{"compound": "F on O's site in amorphous In-Ga-Zn oxide (In:Ga:Zn = 3:2:1)", "system": "at an O site originally bonded to Ga at 1.88 Å, Ga at 1.89 Å, In at 2.25 Å, In at 2.29 Å", "method": "HISS", "remark": "a learned potential made the glass; not checked against measurements; one site in one model; includes a lasting rearrangement of the glass", "transition level below conduction band (+1/-1) [eV]": -0.33}
{"compound": "interstitial H in a-InGaZnO4 at a reduced density of 4.75 g/cm³", "system": "168-atom supercell, sample 3", "method": "DFT-r2SCAN", "remark": "a learned potential made the glass; not checked against measurements; the RPA puts such levels lower in energy", "transition level below conduction band (+1/-1, between each charge's most stable site, counting only the hydride at -1) [eV]": -0.74, "transition level below conduction band (+1/-1, between each charge's most stable site) [eV]": -0.56}
{"compound": "Ga replacing B next to a vacant N site in a free-standing h-BN monolayer", "method": "r2SCAN+rVV10 with spin–orbit coupling", "remark": "the conduction band edge is a weakly bound state; such values missed their lab check", "transition level below conduction band (+1/0) [eV]": 3.97, "transition level below conduction band (0/-1) [eV]": 1.43}
{"compound": "nitrogen-on-oxygen substitutional defect in In2O3 (amorphous)", "system": "in place of an O atom that had three In nearest neighbors at 2.09, 2.14 and 2.17 Å", "method": "DFT-HSE06", "remark": "a learned potential made the glass; not checked against measurements, and a related check on crystals missed; a single hole may be bound too weakly; one site in one model", "transition level below conduction band (+1/0) [eV]": -0.25, "transition level below conduction band (0/-1) [eV]": -0.04, "transition level above valence band (+1/0) [eV]": 2.24, "transition level above valence band (0/-1) [eV]": 2.03}
{"compound": "O-site F dopant in amorphous InGaZnO (In/Ga/Zn = 1/3/2)", "system": "O site coordinated by one Ga (1.85 Å), two In (2.06, 2.12 Å) and one Zn (2.47 Å) in the pristine host", "method": "DD-PBE0", "remark": "a learned potential made the glass; not checked against measurements; one site in one model; the ion has left its site, so it's more like an interstitial near a neutral vacancy", "transition level below conduction band (+1/-1) [eV]": 0.05}
{"compound": "substitutional F on the O site in amorphous In-Zn-O (In:Zn = 1:2)", "system": "O site, d(O–Zn) = 1.95, 2.03 Å and d(O–In) = 2.12, 2.51 Å in the pristine structure", "method": "DD-PBE0", "remark": "a learned potential made the glass; not checked against measurements; one site in one model", "transition level below conduction band (+1/-1) [eV]": -0.67}
{"compound": "self-trapped holes (a peroxide at charge +2) in amorphous Ga2O3", "system": "on atoms within a few Å of an O site at the top of the valence band, originally bonded to Ga at 1.78 Å, Ga at 1.78 Å", "method": "DFT-HSE06", "remark": "a learned potential made the glass; not checked against measurements, and a related check on crystals missed; one site in one model", "transition level below conduction band (+2/0) [eV]": 2.67, "transition level above valence band (+2/0) [eV]": 1.01}
{"compound": "substitutional N on the O site in amorphous In-Ga-O (In:Ga = 1:2)", "system": "in place of an O atom that had three Ga nearest neighbors at 1.86, 1.87 and 2.06 Å", "method": "HISS", "remark": "a learned potential made the glass; not checked against measurements, and a related check on crystals missed; a single hole may be bound too weakly; one site in one model", "transition level below conduction band (+1/0) [eV]": 1.78, "transition level below conduction band (0/-1) [eV]": 1.18, "transition level above valence band (+1/0) [eV]": 2.09, "transition level above valence band (0/-1) [eV]": 2.69}
{"compound": "O-site F dopant in amorphous InGaZnO (In/Ga/Zn = 4/2/3)", "system": "oxygen site, original nearest neighbors: Zn 2.08 Å, In 2.11 Å, In 2.18 Å, In 2.21 Å", "method": "HSE06 (relaxed in HSE06)", "remark": "a learned potential made the glass; not checked against measurements; one site in one model", "transition level below conduction band (+1/-1) [eV]": -0.91}
{"compound": "N on O's site in amorphous In-Ga-Zn oxide (In:Ga:Zn = 10:1:1)", "system": "mean over 3 sites with 3 In around the replaced O", "method": "DFT-HSE06", "remark": "a learned potential made the glass; not checked against measurements, and a related check on crystals missed; a single hole may be bound too weakly", "transition level below conduction band (+1/0) [eV]": 0.61, "transition level below conduction band (0/-1) [eV]": 0.05, "transition level above valence band (+1/0) [eV]": 1.47, "transition level above valence band (0/-1) [eV]": 2.04}
{"compound": "interstitial O in a non-crystalline In-Ga-Zn mixed oxide (In:Ga:Zn = 2:1:3 by moles of metal)", "system": "site that forms a peroxide in charge state 0, with one O bonded to In at 2.09 and 2.19 Å and the other to In at 2.20 Å and Zn at 2.24 Å", "method": "DFT-HSE06", "remark": "a learned potential made the glass; not checked against measurements, and a related check on crystals missed; a single hole may be bound too weakly; one site in one model", "transition level below conduction band (0/-1) [eV]": 0.76, "transition level below conduction band (-1/-2) [eV]": 1.08, "transition level above valence band (0/-1) [eV]": 1.50, "transition level above valence band (-1/-2) [eV]": 1.18}
{"compound": "interstitial H in a non-crystalline In-Ga-Zn mixed oxide (In:Ga:Zn = 2:1:2 by moles of metal)", "system": "average over sites", "method": "DFT-r2SCAN", "remark": "a learned potential made the glass; not checked against measurements; the RPA puts such levels lower in energy; some of its traps are shallow in r2SCAN, and may ionise in a larger cell", "transition level below conduction band (+1/-1) [eV]": -0.96, "transition level below conduction band (+1/-1, after any downhill hop at each charge) [eV]": -0.97}